DFT results

| compound | space group | case | functional | result |
|---|---|---|---|---|
| Ni₃Fe₃Se₈ | #166 | - | r²SCAN | crystallographic density Dx 5.99 g/cm3; E_coh 3.81 eV per atom; density of states at the Fermi energy 0.35 per eV per atom |
| CrVO₃F | #38 | - | r²SCAN+U | crystallographic density Dx 4.56 g/cm3 |
| Li₃AuC₄ | #166 | - | r²SCAN | volume 13.7 A^3/atom |
| TlCrF₃ | #14 | - | r²SCAN+U | crystallographic density Dx 6.32 g/cm3; signed distance to the hull of all other phases (positive above) 78 meV/atom |
| Fe₄B | #127 | j: 0.4, double counting: fixed, kelvin: 600 | PBEsol+DMFT at 600 K with J = 0.4 eV and a fixed double counting | relative DMFT spectral weight of the magnetic ions at the poorer gap edge (taken as 0 for no gap or a gap set by a wide band) 0.0 % |
| Na2Cu2TeO6 | C2/m | - | r²SCAN | crystallographic density Dx 4.88 g/cm3; E_coh 3.94 eV per atom |
| MnFeGa | P63/mmc | - | r²SCAN | volume 13.3 A^3/atom |
| TlAlF6 | Imma | - | r²SCAN | formation energy -2.89 eV per atom |
| CaZr₂N₂ | #166 | - | r²SCAN | maximum magnetic moment on an individual atom 0.10 μB; magnetization 0.12 T; absolute DOS spin polarization at EF 21 %; energy advantage of parallel spin alignment over the best alternative arrangement 10 meV per magnetic atom |
| NaIn3F6 | Fm-3m | - | HSE | calculated lowest direct bandgap 4.06 eV |
| Co₅Ni | #123 | - | r²SCAN | formation energy 0.03 eV per atom |
| RbCoPd4 | Cmmm | - | r²SCAN | calculated E_gap 0.00 eV |